When KH5 (space group Imm2) is calculated with r2SCAN, the density-of-states mass of conduction electrons is 1.4 m₀, the effective density of states for electrons at T = 300 K is 4.2e+19 cm^-3, the energy separation to the next conduction band is 1.17 eV, the effective hole mass is 1.3 m₀, the hole DOS effective mass is 1.4 m₀ and the valence band effective density of states Nv at 300 K is 4.4e+19 cm^-3.